Calculations on a free-standing brookite TiO$_2$ nanosheet with (001) faces and 6 cation layers (indices defined for lattice constants 9.2, 5.4, 5.1 Å, nothing adsorbed) with r²SCAN+rVV10 (remark: not checked against measurements) yield a surface stress component parallel to the 5.44 Å lattice vector (positive = tensile) of -0.95 N/m, a surface stress f$_⊥$ (perpendicular to the 5.44 Å cell edge, positive for tension) of -1.45 N/m and an absolute off-diagonal component of the surface stress tensor, with one axis along the 5.44 Å cell edge of 0.02 N/m.